Computed values

| compound | symmetry | method | result |
|---|---|---|---|
| Ti5In2Al | I4/mcm | r²SCAN+rVV10 | mean surface energy of the equilibrium shape 1.954 J/m²; flatness of the equilibrium shape 1.08; elongation of the equilibrium shape 1; sphericity of the equilibrium shape 0.97; formation energy of a 5 nm particle -0.004 eV per atom |
| ScCoAl | Cmcm | DFT-r2SCAN | mean surface energy of the equilibrium shape 1.734 J/m²; share of the equilibrium shape on its main form of face 25 %; flatness of the equilibrium shape 1.03; elongation of the equilibrium shape 1.09; sphericity of the equilibrium shape 0.96; formation energy of a 5 nm particle -0.245 eV per atom |
| Ta3Al | Pm-3n | DFT-r2SCAN | mean surface energy of the equilibrium shape 2.29 J/m²; flatness of the equilibrium shape 1; elongation of the equilibrium shape 1; sphericity of the equilibrium shape 0.97; formation energy of a 5 nm particle 0.154 eV per atom |
| Zr3SiO | Cmcm | r²SCAN+rVV10 | mean surface energy of the equilibrium shape 2.02 J/m²; share of the equilibrium shape on its main form of face 36 %; flatness of the equilibrium shape 1.08; elongation of the equilibrium shape 1.17; sphericity of the equilibrium shape 0.94; formation energy of a 5 nm particle -1.413 eV per atom |
| L12 Ni3Ge | Pm-3m, cubic | DFT-r2SCAN | mean surface energy of the equilibrium shape 1.937 J/m²; flatness of the equilibrium shape 1; elongation of the equilibrium shape 1; sphericity of the equilibrium shape 0.93; formation energy of a 5 nm particle -0.072 eV per atom |
| Sc2PtSi3 | P21/m | DFT-r2SCAN | mean surface energy of the equilibrium shape 1.234 J/m²; share of the equilibrium shape on its main form of face 22 %; flatness of the equilibrium shape 1.36; elongation of the equilibrium shape 1.07; sphericity of the equilibrium shape 0.93; formation energy of a 5 nm particle -0.708 eV per atom |
| tetragonal Ta4BeAl | I422, tetragonal | r²SCAN+rVV10 | mean surface energy of the equilibrium shape 3.04 J/m²; share of the equilibrium shape on its main form of face 39 %; flatness of the equilibrium shape 1; elongation of the equilibrium shape 1; sphericity of the equilibrium shape 0.97; formation energy of a 5 nm particle 0.189 eV per atom |
| triclinic ScMoO4 | P-1, triclinic | DFT-r2SCAN | mean surface energy of the equilibrium shape 0.97 J/m²; share of the equilibrium shape on its main form of face 23 %; flatness of the equilibrium shape 1.05; elongation of the equilibrium shape 1.332; sphericity of the equilibrium shape 0.89; formation energy of a 5 nm particle -2.715 eV per atom |